Simulation summary

CoB (Pm-3m) by DFT-PBE → calculated density 7.59 g/cm^3, formation energy with respect to competing phases 278 meV/atom, E_coh per atom 5.76 eV/atom, N(E_F) 0.40 per eV per atom [experiment: CoB (orthorhombic, Pnma): density 7.25 g/cm³]
MnTcO3 (#146) by r2SCAN+U → magnetization M 1.60 μ_B/atom
Bi2CuO4 (#14) by DFT-r2SCAN → heat of formation -1.06 eV/atom
tetragonal V2O(PO4) by r2SCAN+rVV10 → current spin polarization P (maximized over direction) 0.0 %, max. AM spin splitting 0.00 eV, mean altermagnetic band splitting 0.000 eV, energy of the lowest non-altermagnetic order relative to the lowest altermagnetic order -4.3 meV per magnetic atom